First-principles data

Compound, Space group, Case, Theory, Remark, Result
ScF3(100) surface at a six-coordinate site, -, "ligand transfer F* + BCl3 → Cl* + BFCl2, which hands Cl to a top Sc atom (originally bonded to 6 F), cell area 1.62 nm²", r2SCAN+rVV10, this method missed its lab check on barriers, "activation barrier (from the adsorbed state) 0.27 eV; transition-state energy (relative to the separated reactants) -0.99 eV; reverse barrier (from the adsorbed products) 0.95 eV; overall barrier (largest rise from any state to a later one, desorption included) 1.37 eV"
GaN (10-10) face with all top gallium sites singly occupied by NH2 and all top nitrogen sites singly occupied by hydrogen, -, "O atom (in CO; bonded to C; accepting an H bond from N) of reacted CO (turned into CH2NO (with NH2 from the slab, on Ga)), areal coverage of 1.01 per square nanometer", HSE06 ΔSCF on r2SCAN+rVV10 geometries, "its lab check passed, but had no case like this; other products may be lower", "core-level O 1s binding energy (from the vacuum level of the adsorbate-free surface, calibrated to one measured line) 535.36 eV"
reaction Ru(Me-amd)2(CO)2* → Ru(CH3NC(CH3)NCH2)(Me-amd)(CO)2* + H* on Al/Ru-terminated RuAl(110), -, "Me-amd: N,N'-dimethylacetamidinate", r2SCAN+rVV10//rev-vdW-DF2, the same calculation in rev-vdW-DF2 missed its lab check; the slab's lower magnetic state isn't used, activation barrier from the adsorbed reactant 0.30 eV; energy of the transition state relative to the gas-phase reactant -4.59 eV
amorphous 5:1:3 indium-gallium-zinc oxide, -, "O atom (neighbours Ga at 1.79 Å (which has 4 O), Zn at 1.92 Å (5 O), In at 2.20 Å (6 O)), defect-free quenched configuration #5, spectral broadening 1 eV, measured ZnO peak used as the energy calibration standard", LAK with a full core hole on r2SCAN geometries, such values missed their lab check; a learned potential made the glass, onset of the O K-edge absorption (where the cross-section reaches 0.25 Mb) 531.89 eV; centroid of the O K-edge absorption (over 528 to 548 eV) 538.38 eV; peak energy of the O K-edge absorption (1st of 3 peaks) 534.3 eV; peak energy of the O K-edge absorption (2nd of 3 peaks) 539.0 eV; peak energy of the O K-edge absorption (3rd of 3 peaks) 543.0 eV
monoclinic hafnium oxide, "P21/c, monoclinic", "pair made of a scandium-on-hafnium substitution and interstitial copper (Sc_Hf–Cu_i), charge +1, spin 1/2, about C1 symmetry, nucleus: Hf with 7 O at 2.04 to 2.27 Å, 3.76 Å from the atom with the most spin", HSE06, hardly checked against measurements for such a metal; the isotropic part lacks core polarization, principal ¹⁷⁷Hf hyperfine value (smallest in size) 2.26 MHz; principal ¹⁷⁷Hf hyperfine value (middle in size) 2.30 MHz; principal ¹⁷⁷Hf hyperfine value (largest in size) 4.42 MHz
Si2N2O on Si(001), -, Si atom (bonded to 1 O at 1.67 Å and 3 N at 1.69 to 1.71 Å; 1.6 Å from the defect's centre; 1.4 Å into the amorphous Si2N2O from the interface) at an N vacancy (charge +1; 0.7 Å into the amorphous Si2N2O from the interface) in a stack, PBEsol ΔSCF on HSE06 geometries, atoms' shifts narrowly missed their lab check; one small model of the interface; atoms move off their sites; the frozen core made Si's shifts 12% too large in test molecules; includes this model's interface dipole, core-level Si 2p binding-energy shift (relative to the mean line inside the Si without the defect) 2.42 eV; initial-state part of the Si 2p shift (relative to the mean line inside the Si without the defect) 1.08 eV; final-state (screening) part of the Si 2p shift (relative to the mean line inside the Si without the defect) 1.34 eV
α-cristobalite SiO2(101) with 4.9 NH2 per nm², -, "etch step (*O)3SiF + HF(g) + H2O(g) → (*O)2SiF2 + *OH + H2O(g) (HF breaking the Si-O back bond, with H2O as the proton's relay), 1.63 nm² cell", HSE06-D3(BJ)//r2SCAN+rVV10 with a CCSD(T) cluster correction, "r2SCAN+rVV10 missed its lab check on barriers; the surface is metastable, as it has a lower form", transition-state energy (relative to the separated reactants) 0.35 eV; reverse barrier (from the adsorbed products) 0.62 eV
H-terminated Ge(001)-(2×1), -, "reaction GeCl2(g) + H* → GeHCl2* (insertion in a surface bond) at a surface Sn atom next to Ge, surface supercell of 2.56 nm²", r2SCAN+rVV10, not checked against measurements, activation barrier (from the adsorbed state) 0.98 eV; transition-state energy (relative to the separated reactants) 0.15 eV; reverse barrier 1.48 eV; overall barrier (largest rise from any state to a later one) 0.98 eV
shorted metal-ferroelectric-metal structure of Pca2_1 HfO2(001) with Ti-terminated TiN(111) as top and bottom electrodes, -, "8 cation planes thick, rock-salt TiN strained to fit the film, abrupt single-domain model, polarization counted from cubic fluorite, with 1/2 O added for each outermost cation at its top interface, polarized away from the top interface", LDA on r2SCAN+rVV10 geometries, not checked against measurements; includes any change in the interface's reconstruction, "energy change from the stoichiometric interface (relative to O2 at 0 K, uncorrected) -5.93 eV per O added"
reaction of HF2⁻ with Si(OH)3-CH2F in water that breaks the Si-C bond (cluster model of an as-made or post-plasma low-k film), -, "associative attack at 1 molar etchant, with 3 more water molecules included explicitly", PBE0-D3(BJ)/SMD//B3LYP-D4, "this method missed its lab check; the change with temperature is unreliable; B3LYP-D4 and ωB97M-V disagree, so the saddle may be misplaced", "log10 of the Eyring rate per bond in s⁻¹ (80 °C, 1 mol/L of etchant) -9.1"
germanium, -, "nitrogen–vacancy pair (NGe–VGe), at the measured lattice, charge 0, spin 1/2, about Cs symmetry, nucleus: Ge with 4 Ge at 2.44 to 2.47 Å, 4.17 Å from the atom with the most spin, mean of 2 alike", r2SCAN on HSE06 geometries, "probably depends on the cell's size; sensitive to the k-mesh; rough, as it's sensitive to the k-mesh; the isotropic part lacks core polarization", isotropic ⁷³Ge hyperfine coupling a -8.01 MHz; axial ⁷³Ge hyperfine coupling b (A∥ = a + 2b) -2.41 MHz
the reaction CH3CH2CH2CH2* → CH3CH2CH2CH* + H* on Al/Cu-terminated θ-CuAl2(101), -, -, RPBE//rev-vdW-DF2, not checked against measurements, reaction energy (each species adsorbed separately) 0.67 eV
"(Ba, Nb) co-doped monoclinic HfO2 (P21/c) with 6.25% Ba and 12.5% Nb on the cation sites", -, "zero pressure, one Hf26Nb4Ba2O64 SQS", r2SCAN+rVV10, -, mean Born effective charge of Nb 6.07 e; mean Born effective charge of Hf 5.23 e; mean Born effective charge of Ba 2.91 e; mean Born effective charge of O -2.59 e
amorphous 1:3:6 indium-gallium-zinc oxide, -, "Zn atom (neighbours O at 1.95, 2.11 and 2.23 Å; H at 1.73 Å; nearest metal Zn at 2.67 Å; 1.66 Å from the defect) at an O vacancy with one H 2.3 Å away (charge -1; as H on metal; the missing O was bonded to 1 Ga and 3 Zn; the metals nearest to the vacant site are Ga at 1.5 Å, Zn at 1.7 Å, Zn at 1.7 Å, Zn at 2.6 Å and In at 3.4 Å)", LAK on r2SCAN geometries, "such values missed their lab check; a learned potential made the glass; metals trap two of the electrons, and in HSE06 such forms are almost never as stable as charge +1", quadrupole coupling C_Q of ⁶⁷Zn -8.9 MHz; field-gradient asymmetry η 0.64
SiO2 on Si3N4, -, Si atom (bonded to 4 N at 1.66 to 1.74 Å; 3.1 Å from the defect's centre; 6.8 Å into the amorphous Si3N4 from the other interface) at an N vacancy (charge -3; 4.6 Å into the amorphous Si3N4 from the interface) in a stack, r2SCAN ΔSCF on HSE06 geometries, atoms' shifts narrowly missed their lab check; one small model of the interface; atoms move off their sites; the frozen core made Si's shifts 12% too large in test molecules, core-level Si 2p binding-energy shift (relative to the mean line inside the amorphous Si3N4 without the defect) -2.44 eV
clean β-Ga2O3 (010) surface after reconstruction, -, "recoil ejection of Ga from the surface, one trajectory with 14.6 eV imparted along the outward normal to Ga lying 0.29 Å below the uppermost atom and held to the surface by 4 Ga-O bonds, 1.37 nm² surface cell at 0 K", r2SCAN molecular dynamics, -, force pulling the Ga back (at 78.19 fs) 1.41 eV/Å; force pulling the Ga back (at 91.75 fs) 1.01 eV/Å; force pulling the Ga back (at 109.16 fs) 0.69 eV/Å
decomposition of adsorbed MoO(CH2CHCH2) to adsorbed MoO and adsorbed CH2CHCH2 on the Mo(111) surface, -, -, harmonic transition-state theory on rev-vdW-DF2, this method missed its lab check on barriers; DFT didn't follow the whole path, "log10 of the forward rate constant in s⁻¹ (200 °C) 7.6; log10 of the forward rate constant in s⁻¹ (300 °C) 8.7; log10 of the forward rate constant in s⁻¹ (400 °C) 9.5; log10 of the backward rate constant in s⁻¹ (300 °C, per site at unit coverages) 9.9"
β-Si3N4(0001) with 6.0 NH2/nm² and 6.0 NH/nm², -, "band of the antisymmetric Si-N stretch of NH2 bonded to two Si (one mode per cell) at the reacting site after the step N-MoCl4* + NH3 → N-MoCl3(NH2)* + HCl (earlier: MoCl5 binds at N-H and loses Cl as HCl; one surface proton had also moved), simulation cell of 1.5 nm²", rev-vdW-DF2, "not checked against measurements; the product may have lower forms; less sure, as it couples to atoms that were held", "infrared intensity (per cell, field normal to the surface) 0.9 km/mol"
H elimination from adsorbed CH4 to adsorbed CH3 on Si-terminated IrSi(011) (lattice axes b < a < c) carrying 10.2 F/nm², -, A = 1.57 nm², r2SCAN+rVV10//rev-vdW-DF2, "the same calculation in rev-vdW-DF2 missed its lab check on clean surfaces' barriers; the surface itself rearranges; the layer rearranges into a lower form than its reference; an adsorbed state may be short-lived; the layer has a lower arrangement that the search missed; the search may have missed a lower arrangement of the layer; may include a further rebuilding of the surface; the products may have a lower form, or attract; a reactant or product has no intact minimum", reverse activation barrier from the separately adsorbed products 0.59 eV
CH3CH2O adsorbed on Ir(111) precovered with 1.9 (Cp) per nm², -, 1.61 nm² cell, rev-vdW-DF2, this method missed its lab check on clean surfaces; the layer has a lower arrangement that the search missed; the clean surface's cell may differ in width, change in adsorption energy from the clean surface (positive if weaker) 0.06 eV
Al on Si's site with added H near the interface of nitrided SiO2 on the polar faces of 4H-SiC, -, "nitrided SiO2/4H-SiC interface 1 (Si face, (0001)), 5.8 Å into the 4H-SiC", r²SCAN, one site in one model; shallow levels aren't counted, stable charge with the Fermi level at the VBM of 4H-SiC 0.00 e; stable charge with the Fermi level at the CBM of 4H-SiC -2 e
an O vacancy near the interface of Hf0.5Zr0.5O2/SiO2 on Si(001), -, "4.6 Å into the amorphous Hf0.5Zr0.5O2 from interface 2, the first interface of SiO2 with Hf0.5Zr0.5O2, at a site bonded to 2 Hf + 1 Zr", r²SCAN, one site in one model; shallow levels aren't counted; a lower structure may be missing, stable charge across the gap of Si 2 e
the gas-phase dissociative ionization e⁻ + La(iPr-fmd)3 → La(iPr-fmd)2 + iPr-fmd⁺ (rearranged) + 2 e⁻, -, "iPr-fmd: N,N'-diisopropylformamidinato", r2SCAN-D4//ωB97X-D3(BJ), not checked against measurements, thermochemical threshold energy at 0 K 10.47 eV
H2 coadsorbed with acac on Ru(10-15) (acac preadsorbed at 2.4 nm⁻²), -, "1.69 nm² cell, acac: acetylacetonate", RPBE//rev-vdW-DF2, the same calculation in rev-vdW-DF2 missed its lab check on clean surfaces; it may split as it lands; the clean surface's cell may differ in width, change in adsorption energy from the clean surface (positive if weaker) 0.32 eV
baddeleyite (zirconia), -, "pair made of a lanthanum-on-zirconium substitution and a titanium-on-zirconium substitution (LaZr–TiZr), charge 0, spin 1/2, about C1 symmetry, nucleus: Ti with 6 O at 1.85 to 2.14 Å, part of the defect, 2.89 Å from the atom with the most spin", HSE06, "transition-metal guests' couplings missed their lab check; a lower, rearranged state exists", principal ⁴⁷Ti hyperfine value (smallest in size) 1.42 MHz; principal ⁴⁷Ti hyperfine value (middle in size) 1.75 MHz; principal ⁴⁷Ti hyperfine value (largest in size) 1.90 MHz; core-polarization part of the isotropic ⁴⁷Ti hyperfine coupling -0.80 MHz
attack of aqueous HF on SiH(SiH3)2–H (molecular model of Si) with Si–H bond rupture, -, "with 1 more explicit water and 1 M etchant, direct path bypassing any adduct", PBE0-D3(BJ)/SMD//B3LYP-D4, this method missed its lab check, "Gibbs energy of the reactant complex relative to the separated reactants (25 °C) 27.2 kJ/mol; Gibbs energy of the transition state relative to the separated reactants (Si-F forms, Si-H breaks and H transfer, 25 °C) 143.0 kJ/mol; Gibbs energy of the product complex relative to the separated reactants (25 °C) -20.4 kJ/mol"
pseudomorphic Si0.5Ge0.5/Si(001), -, Ge atom (bonded to 4 Si at 2.39 to 2.40 Å; 3.9 Å from the defect's centre; 0.7 Å into the Si0.5Ge0.5 from the interface) at a Si vacancy (charge 0; 3.5 Å into the Si0.5Ge0.5 from the interface) in a stack, HSE06 ΔSCF, atoms' shifts narrowly missed their lab check; one small model of the interface, core-level Ge 2p binding-energy shift (relative to the mean line inside the Si0.5Ge0.5 without the defect) -0.09 eV
TiSi2, Cmcm, "free-standing 0.78 nm diameter [001] nanowire, 12 atoms per repeat, as Ti4Si8", r²SCAN, "magnetic here, unlike the bulk, perhaps spuriously", largest atomic magnetic moment 0.95 μB; lowest atomic magnetic moment (negative if opposed to the largest) -0.12 μB; net sum of the atomic magnetic moments (per 12-atom cell) 1.43 μB
H-capped Si0.5Ge0.5(100)-(2×1) surface (one H per dimer atom) to which 0.8 O per nm² have been added, -, "recoil ejection of SiO from the surface, 10.31 eV outward normal kick, whole SiO moiety with shared ligands, anchored by 3 Si-Ge and 1 O-Si bonds, Si 2.83 Å below the highest atom, 1.22 nm² cell, 0 K, 1 trajectory", r2SCAN molecular dynamics, -, magnetic moment within the SiO's atomic spheres (at 8.09 fs) 0.00 μB; magnetic moment within the SiO's atomic spheres (at 16.82 fs) 0.00 μB; magnetic moment within the SiO's atomic spheres (at 27.3 fs) 0.04 μB; magnetic moment within the SiO's atomic spheres (at 40.8 fs) 0.04 μB; magnetic moment within the SiO's atomic spheres (at 54.3 fs) 0.11 μB; magnetic moment within the SiO's atomic spheres (at 70.8 fs) 0.27 μB
"GaAs (110) surface, bare before adsorption, with 3.0 × 10¹⁴ F atoms/cm² adsorbed", -, "reaction HF(g) → F(surface) + 1/2 H2(g), cell area 1.35 nm²", HSE06//r2SCAN+rVV10, "r2SCAN+rVV10 missed its lab check on metals; a rebuilt layer, which a real surface needn't reach", mean reaction energy (from zero up to this coverage) -0.58 eV
gas-phase dissociation Co(CO)2(NO)(NMe3)⁺ → Co(CO)(NO)(NMe3)⁺ + CO, -, -, ωB97M-V//ωB97X-D3(BJ), not checked against measurements; far from the other functionals; spin-contaminated, dissociation energy at 0 K 0.84 eV
"3-atom Ru cluster on CH3-terminated Si(111), with one CH3 per top-layer Si atom", -, "lowest-energy isomer identified, without surface reaction", r2SCAN+rVV10, this method missed its lab check; may include a change of the surface itself; an atom lies within the surface; the lowest form lies wholly beneath the top layer; the flat form isn't level, energy per atom relative to the bulk metal 1.14 eV; binding energy per atom against free atoms (positive if bound) 5.53 eV